DFT results

ordered InSe0.5S0.5 in R3m, No. 160 by rev-vdW-DF2 -> B0 27 GPa
C6H28N6S6Pb2 in P-1, No. 2 by r2SCAN (remark: doubtful: the cell isn't fully relaxed) -> B0 14 GPa
TaMoSi2 in R-3m, No. 166 by PET-MAD-S 1.6 (machine-learned potential) -> B0 160 GPa
MgHg2Be2S5 in I-4m2, No. 119 by PBEsol -> B0 72 GPa
MgAu2CoC in P4/mmm, No. 123, on the lattice of MgRh2CoC by PBEsol -> B0 292 GPa
Lu2YAlO6 in R-3, No. 148 by SevenNet-0 (machine-learned potential) -> B0 132 GPa
double perovskite Cs2CuSbCl6 by r2SCAN -> B0 35 GPa
Ba4SbTe2F in I4/mmm, No. 139 by PBEsol -> B0 28 GPa
Pt8Cu in I4/mmm, No. 139 by EAM (force field) -> B0 280 GPa
ordered In0.5Sc0.5N in P-3m1, No. 164 by rev-vdW-DF2 -> B0 148 GPa
Mg2Pb2P3As in C2, No. 5 by PET-MAD-S 1.6 (machine-learned potential) -> B0 53 GPa
TiMo3 in Fm-3m, No. 225, at 5 GPa by SevenNet-0 (machine-learned potential) -> B0 245 GPa
CaGa2GeO6 in R-3, No. 148 by PBEsol -> B0 121 GPa
Sr2PbSb2 in Cmc21, No. 36 by r2SCAN -> B0 32 GPa
Ba2Au3Sn4As in P-4m2, No. 115 by PET-MAD-S 1.6 (machine-learned potential) -> B0 58 GPa
Fe7Pt in Pmmm by EAM (force field) -> B0 200 GPa
SnGe3S2Te2 in R-3m, No. 166 by MACE-MPA-0 (machine-learned potential) -> B0 54 GPa
full-Heusler TiFe2Ge in Fm-3m by LDA -> B0 255 GPa
CoAgRu6 in P2/m, No. 10 by PBEsol -> B0 276 GPa
Co4Pt5 in I4/mmm, No. 139 by PET-OMat-S (machine-learned potential) -> B0 180 GPa
Ca3Al3Ge2NbO14 in P321, No. 150 by MACE-MPA-0 (machine-learned potential) -> B0 98 GPa
C7H7NO2Te4 in P21/c, No. 14 by rVV10 -> B0 16 GPa
Fe4Ni3Pt2 in Imm2, No. 44 by EAM (force field) -> B0 175 GPa
Y2BiTe in Imma, No. 74 by SevenNet-0 (machine-learned potential) -> B0 56 GPa
Y2AuAg3 in P4mm by PBEsol -> B0 94 GPa
RbHg2GaTe4 in I222, No. 23 by PBEsol -> B0 16 GPa
NiIrPt4Al8 in P2/m, No. 10 by PBEsol -> B0 173 GPa
Pd2Cu3In2 in C2/m, No. 12 by PBEsol -> B0 140 GPa
TiFeCoGe in F-43m, No. 216 by r2SCAN -> B0 207 GPa
Ir7Ni2 in P-31m by PBEsol -> B0 350 GPa
CsHBr2 in I4/mcm by r2SCAN -> B0 11 GPa
Nb8In in I4/mmm, No. 139 by PET-OMAD-S (machine-learned potential) -> B0 142 GPa